At the DFT-PBEsol level, M-type LuTaO4 (C2/c) (remark: doubtful: it includes the strain energy of another functional's geometry) shows a ΔE relative to Pc of -31.80 meV per atom.
According to PET-MAD-S 1.6 (machine-learned potential), ordered Hf0.5Zr0.5O2 (P21/c, monoclinic) has a ΔE relative to Pc of 34.01 meV per atom.
According to SevenNet-0 (machine-learned potential), VNbO4 (Pbcn, orthorhombic) has a ΔE relative to Pc of -3.52 meV per atom.